Simulation summary

α-cristobalite SiO₂(101) slab with single (Q3) silanols at a coverage of 4.9 nm⁻², C atom (in a molecule with no bond to the surface; bonded to H, N and C; one of 2 alike) of intact adsorbed pyrrole, coverage 0.61 × 10¹⁴ cm⁻²
functional: PBEsol ΔSCF on r2SCAN+rVV10 geometries
remark: its lab check passed, but had no case like this
C 1s XPS binding energy referred to the vacuum level of the surface before adsorption and calibrated to a single measured peak: 290.68 eV